First-principles data

bare ruthenium(0001), reaction Ru(EtCp)2 → Ru(EtCp)* + EtCp* (Ru(EtCp)2 = bis(ethylcyclopentadienyl)ruthenium), 1.01 nm² cell | r2SCAN+rVV10 (remark: this method missed its lab check on barriers; a higher saddle may lie on the way; a structure isn't fully relaxed; crowded by its periodic images; the adsorbed molecule has a nearly broken bond) | Ea from the adsorbed state: 1.76 eV
Al(CH3)ClI on Al/Sc-terminated Al3Sc(111) | detailed balance with unit sticking on r2SCAN+rVV10//rev-vdW-DF2 (remark: the same calculation in rev-vdW-DF2 missed its lab check on binding energies; some starts fell apart, so it may be short-lived) | common logarithm of the desorption rate coefficient k_des in s⁻¹ at 200 °C: -4.8 | common logarithm of the desorption rate coefficient k_des in s⁻¹ at 300 °C: -0.9 | common logarithm of the desorption rate coefficient k_des in s⁻¹ at 400 °C: 1.7
gas-phase protolysis Si(CH3)3(N(CH3)2) + HCOOH → Si(CH3)3(OCHO) + HN(CH3)2 | ωB97M-V//ωB97X-D3(BJ) | enthalpy change of the reaction at 298 K: -50.7 kJ/mol | ΔrG(100 °C, 1 bar): -51.1 kJ/mol | ΔrG(200 °C, 1 bar): -51.3 kJ/mol | ΔrG(300 °C, 1 bar): -51.6 kJ/mol | ΔrG(400 °C, 1 bar): -51.8 kJ/mol
SiBrN(CH3)2(a) → SiN(CH3)2(a) + Br(a) on the Si-terminated (112) face of the tetragonal polymorph of WSi2 | harmonic transition-state theory on r2SCAN+rVV10//rev-vdW-DF2 (remark: the same calculation in rev-vdW-DF2 missed its lab check on barriers) | decadic logarithm of the forward rate coefficient in s⁻¹ at 200 °C: 9.0 | decadic logarithm of the forward rate coefficient in s⁻¹ at 300 °C: 9.6 | decadic logarithm of the forward rate coefficient in s⁻¹ at 400 °C: 10.1 | log10 of the reverse rate coefficient in s⁻¹ per surface site at 300 °C, for unit coverages of the reacting species: 8.0
amorphous Ta2O5 with 4.7 OH per nm², reaction [C4H12NSi]* + Ru(tmm)(CO)3 → [C4H12NSi]Ru(tmm)(CO)2* + CO (Ru(tmm)(CO)3 = tricarbonyl(trimethylenemethane)ruthenium) at a full inhibitor layer of bis(dimethylamino)dimethylsilane (bound by SiMe2(NMe2)2 + H* → SiC4H12N* + C2H7N; 3.1 per nm²), 1.27 nm² cell, gas at 10 Pa | transition-state theory on r2SCAN+rVV10 (remark: not checked against measurements; one patch of a glass that a learned potential made; the slab has a lower form; with estimated vibrations) | Ea for desorption of the gaseous product (Arrhenius, 250 °C): 0.24 eV | log₁₀ of the Arrhenius prefactor for desorption of the gaseous reaction product, in s⁻¹, at 250 °C: 14.1 | decadic logarithm of the rate constant for release of the gaseous product from the surface in s⁻¹ at 250 °C: 11.8
aqueous cleavage of the Si-B bond of Si(OH)3-BH3⁻ (a cluster model of boron-doped silicon) by HF, 3 further explicit waters, etchant at 1 mol/L, direct path with no adduct | r2SCAN-D4/SMD//B3LYP-D4 (remark: this method missed its lab check) | Gibbs energy change ΔG for forming the prereaction complex from the separated reactants at 25 °C: 6.4 kJ/mol | free energy of activation for step 1 (hydrogen transfer) relative to the separate reactants at 25 °C: 58.5 kJ/mol | Gibbs energy of the uncleaved intermediate referenced to infinitely separated reactants at 25 °C: -1.5 kJ/mol | Gibbs energy of the second transition state relative to the separated reactants (Si-F forms and Si-B breaks, 25 °C): 27.5 kJ/mol | ΔG of the product complex vs. separated reactants (25 °C): -113.2 kJ/mol
amorphous In-Ga oxide (In:Ga = 1:5), Ga atom (bonded to 5 O at 1.85 to 2.19 Å), defect-free, quenched sample 1 | LAK on r2SCAN geometries (remark: such values missed their lab check; a learned potential made the glass) | gallium-71 quadrupolar coupling C_Q: 12.6 MHz
amorphous HfO2 surface at a coverage of 6.7 OH per nm², surface Hf atom (bonded to 6 O, and to S of the adsorbate; 3.3 Å below the adsorbate-free surface's top heavy atom) beside intact adsorbed HexSH, coverage 0.84 per nm² | HSE06 ΔSCF on r2SCAN+rVV10 geometries (remark: its lab check passed, but had no case like this; one small patch, and a learned potential made the glass; less sure for a transition metal in a compound) | hafnium 4f7/2 core-electron binding energy shift (ΔCEBE) from the same level in the substrate: 0.20 eV
substitutional P on the Al site at the Σ7(321)[-111] symmetric tilt grain boundary in CsCl-type NiAl, 3.26 solute atoms per nm² | r2SCAN + Landauer transport (remark: this method missed its lab check on pure metals' clean boundaries; may not be converged) | ΔRA relative to the clean boundary: 0.148 fΩ m² | RA product: 0.888 fΩ m² | mean electron reflection probability: 48.1 % | G/A (Landauer): 0.5424 ×10¹⁵ S/m²
amorphous InGaZnO4 with 6.9 OH per nm², reaction O-GaMe2* + H2O → O-GaMe(OH)* + CH4 (co-reactant's ligand exchange; following O-H* + GaMe3 → O-GaMe2* + CH4; the grafted Ga is bonded to two O of the surface), 1.16 nm² cell | HSE06-D3(BJ)//r2SCAN+rVV10 (remark: not checked against measurements; one patch of a glass that a learned potential made) | precursor-state adsorption energy before reaction (negative = bound): -0.91 eV | reaction energy at the most stable site found, from separated reactants to separated products: -1.12 eV
clean (111) surface of copper, Al atom (bonded to 3 Cl, and to 3 Cu of the surface) of intact adsorbed AlCl3, coverage 1.14 per nm² | r2SCAN ΔSCF on r2SCAN+rVV10 geometries (remark: not checked against measurements) | Al 2p3/2 BE shift from Al with 3 bonded Cl neighbors in AlCl3 vapor (WF of the adsorbate-free surface added): -3.89 eV | Al 2p3/2 binding-energy shift excluding final-state relaxation, with the pre-adsorption surface work function added (reference: Al bonded to 3 Cl in gas-phase AlCl3): -0.91 eV | Al 2p3/2 binding-energy shift due to final-state effects, relative to aluminum bonded to 3 chlorine atoms in gaseous AlCl3, after adding the work function of the surface without adsorbates: -2.98 eV
bond cleavage in TaNI2* yielding TaNI* + I* on ε-TaN(10-11) terminated by N atoms | optB88-vdW//rev-vdW-DF2 (remark: this method puts whole depositions too far uphill) | ΔE_rxn (species adsorbed separately): -0.08 eV